## bilayer of WSiGeN4 (N-Ge-N-W-N-Si-N from the bottom) on WSiGeN4 (N-Si-N-W-N-Ge-N from the bottom) midway between AbBcBbA BcCaCcB and AbBcBbA CaAbAaC stacking, stacking listed bottom to top, anions in uppercase
HSE06-D3(BJ) on r2SCAN+rVV10 geometries results
remark: not checked against measurements; sensitive to the layer spacing, which this method didn't relax
total energy relative to AbBcBbA BcCaCcB stacking: 19.49 meV per unit cell